Computed values

1. La$_{3}$YBi$_{3}$ (No. 198): r2SCAN+rVV10 DOS(E$_{F}$) 0.57 per eV per atom
2. CaScMg$_{2}$Au$_{4}$ (No. 166): DFT-r2SCAN DOS(E$_{F}$) 0.51 per eV per atom
3. Ag$_{4}$ICl$_{8}$ (No. 12): r2SCAN+rVV10 DOS(E$_{F}$) 0.39 per eV per atom
4. Ca$_{2}$GaSn$_{4}$ (No. 139): DFT-r2SCAN DOS(E$_{F}$) 0.52 per eV per atom
5. Sb$_{2}$Te (No. 63): r2SCAN+rVV10 DOS(E$_{F}$) 0.48 per eV per atom
6. Ni$_{7}$(PO$_{4}$)$_{6}$ (No. 2): r2SCAN+U DOS(E$_{F}$) 0.26 per eV per atom
7. TaGa3 (I4/mmm): DFT-r2SCAN DOS(E$_{F}$) 0.16 per eV per atom
8. Ca6CuZn5 (Cmmm): DFT-r2SCAN DOS(E$_{F}$) 0.62 per eV per atom
9. ScTi$_{2}$ZnN (No. 123): DFT-r2SCAN DOS(E$_{F}$) 0.48 per eV per atom
10. LaPdPt$_{3}$B (No. 191): DFT-r2SCAN DOS(E$_{F}$) 0.32 per eV per atom
11. La2CoRuGe2 (P-4m2): DFT-r2SCAN DOS(E$_{F}$) 0.47 per eV per atom
12. Sr2Au4Zn3Ga (P-4m2): DFT-r2SCAN DOS(E$_{F}$) 0.40 per eV per atom